DFT results

1. Cd$_{3}$BeTe$_{4}$ (space group I-42m), carriers: holes, per-atom: 0.1: DFT-r2SCAN SC transition temperature (r2SCAN, hole-doped, 0.1 h⁺/atom) 0.0 K, r2SCAN-based critical temperature for superconductivity in anisotropic theory under p-type doping of 0.1 holes per atom 0.0 K, electron-phonon coupling strength calculated with r2SCAN at a hole concentration of 0.1 per atom 0.34, r2SCAN ω$_{ln}$ for hole doping of 0.1 per atom 8.8 meV
2. Cd$_{5}$OS$_{4}$ (space group I-4m2): r²SCAN+rVV10 bulk modulus K 69 GPa
3. Bi2O3 (space group Pccn), (120) surface: DFT-r2SCAN surface energy σ 0.32 J/m^2
4. Zr6ON2 (space group P-31m): DFT-r2SCAN bulk modulus K 170 GPa